Computed values

- Be2ZnSe3 [Cc, no. 9], +1.2% (001) biaxial strain: DFT-r2SCAN mean atomic volume 19.2 A^3/atom
- PtGa [P63/mmc, no. 194]: OFR2 mean atomic volume 16.6 A^3/atom
- Cs3RbPd2Te4 [C2]: vdW-DF3-opt2 mean atomic volume 37.1 A^3/atom
- Ca2CdZnSe4 [Amm2, no. 38]: PET-MAD-S 1.6 (machine-learned potential) mean atomic volume 30.2 A^3/atom